{"formula": "reaction Ru(acac)2(CO)2* → Ru(acac)(CO)2* + acac* on Ru(0001) precovered with 12.6 Si per nm²", "case": "1.59 nm² cell, acac: acetylacetonate", "xc": "r2SCAN+rVV10//rev-vdW-DF2", "remark": "the same calculation in rev-vdW-DF2 missed its lab check on clean surfaces' barriers; the layer has a lower arrangement that the search missed; the search may have missed a lower arrangement of the layer; the path may rise further; only an estimate, as no saddle converged", "transition-state energy referenced to the vapour-phase reactant [eV]": -0.57}
{"formula": "the reaction IrCp(CO)2* → IrCp(CO)* + CO* on Ir(111) precovered with 5.6 CO per nm²", "case": "1.61 nm² cell", "xc": "r2SCAN+rVV10//rev-vdW-DF2", "remark": "the same calculation in rev-vdW-DF2 missed its lab check on clean surfaces' barriers", "transition-state energy referenced to the vapour-phase reactant [eV]": -2.87}
{"formula": "SiH3Cl* dissociation to SiH2Cl* + H* over Br-precovered (8.8 nm⁻²), Si-terminated C54-TiSi2(111)", "case": "1.36 nm² cell", "xc": "optB88-vdW//rev-vdW-DF2", "remark": "the same calculation in rev-vdW-DF2 missed its lab check on clean surfaces' barriers; the layer has a lower arrangement that the search missed; the barrier may be too high, as the path starts above the reactants' lowest state; the surface itself rearranges; counts from the reactant's rearranged layer; the top may be too high, as its layer is in a higher form than the reactant's; the search may have missed a lower arrangement of the layer; may include a further rebuilding of the surface; the layer is metastable", "transition-state energy referenced to the vapour-phase reactant [eV]": 1.64}
{"formula": "the reaction Pt(CH3)2(CO)2* → Pt(CH3)(CO)2* + CH3* on Si-terminated PtSi(011) (axes b < a < c) precovered with 3.8 N(CH3)2 per nm²", "case": "1.58 nm² cell", "xc": "RPBE//rev-vdW-DF2", "transition-state energy referenced to the vapour-phase reactant [eV]": 1.97, "transition-state destabilization relative to the clean surface, both energies referenced to the gas (positive = less stable) [eV]": 1.72}
{"formula": "reaction Rh(cod)(Cp)* → Rh(cod)* + (Cp)* on Rh(111) precovered with 7.6 CO per nm²", "case": "1.57 nm² cell, cod: 1,5-cyclooctadiene", "xc": "rev-vdW-DF2", "remark": "this method missed its lab check on clean surfaces' barriers; the path may rise further; any barrier to entering the layer is left out; only an estimate, as no saddle converged", "transition-state energy referenced to the vapour-phase reactant [eV]": -2.05}
{"formula": "Co(CH2CHCH2)(CO)3* → Co(CO)3* + CH2CHCH2* on the (100) face of CoSi, Co/Si-terminated, with 2.6 N(CH3)2 nm⁻² preadsorbed", "case": "1.56 nm² cell", "xc": "optB88-vdW//rev-vdW-DF2", "remark": "the same calculation in rev-vdW-DF2 missed its lab check on clean surfaces' barriers; the path may rise further; only an estimate, as no saddle converged; further bonds break past the saddle", "transition-state energy referenced to the vapour-phase reactant [eV]": -1.13}
{"formula": "reaction Ti(N(CH3)2)2Cl2* → Ti(N(CH3)2)Cl2* + N(CH3)2* on Al-terminated γ-TiAl(110) precovered with 3.7 N(CH3)2 per nm²", "case": "1.37 nm² cell", "xc": "RPBE//rev-vdW-DF2", "remark": "the layer rearranges into a higher form than its reference, and a lower one may exist", "transition-state energy referenced to the vapour-phase reactant [eV]": 5.68}
{"formula": "reaction MoO2(acac)2* → MoO2(CH3C(O)CC(CH3)O)(acac)* + H* on Mo(110) precovered with 9.1 NH per nm²", "case": "1.75 nm² cell, acac: acetylacetonate", "xc": "optB88-vdW//rev-vdW-DF2", "remark": "the same calculation in rev-vdW-DF2 missed its lab check on clean surfaces' barriers; the layer has a lower arrangement that the search missed; the layer rearranges into a higher form than its reference, and a lower one may exist; any barrier to entering the layer is left out", "transition-state energy referenced to the vapour-phase reactant [eV]": -3.87}
{"formula": "F transfer to the surface (WOF4* → WOF3* + F*) on the Si-terminated (112) slab of tetragonal WSi2 with a preadsorbed Cl layer of 6.4 atoms nm⁻²", "case": "1.24 nm² cell", "xc": "rev-vdW-DF2", "remark": "this method missed its lab check on clean surfaces' barriers; the layer has a lower arrangement that the search missed; the surface itself rearranges; may include a further rebuilding of the surface", "transition-state energy referenced to the vapour-phase reactant [eV]": 0.25}
{"formula": "reaction H2* → 2 H* on Ni/Si-terminated NiSi(111) precovered with 1.9 (EtCp) per nm²", "case": "1.54 nm² cell", "xc": "RPBE//rev-vdW-DF2", "remark": "any barrier to entering the layer is left out", "transition-state energy referenced to the vapour-phase reactant [eV]": 0.30}
{"formula": "SiH3–H bond-breaking step SiH4* → SiH3* + H* on Si-terminated CoSi2(111) with 6.3 CH2CHCH2 nm⁻² preadsorbed", "case": "1.12 nm² cell", "xc": "r2SCAN+rVV10//rev-vdW-DF2", "remark": "the same calculation in rev-vdW-DF2 missed its lab check on clean surfaces' barriers; the barrier may be too high, as the path starts above the reactants' lowest state; the surface itself rearranges; the layer rearranges into a higher form than its reference, and a lower one may exist; the search may have missed a lower arrangement of the layer; the barrier may be too low, as DFT didn't follow the whole path", "transition-state energy referenced to the vapour-phase reactant [eV]": 2.20}
{"formula": "reaction Ni(CH2CHCH2)(Cp)* → Ni(Cp)* + CH2CHCH2* on Al/Ni-terminated NiAl(110) precovered with 22.4 Ni per nm²", "case": "0.94 nm² cell", "xc": "rev-vdW-DF2", "remark": "this method missed its lab check on clean surfaces' barriers; the surface itself rearranges; the layer rearranges into a higher form than its reference, and a lower one may exist; only an estimate, as no saddle converged", "transition-state energy referenced to the vapour-phase reactant [eV]": -2.97}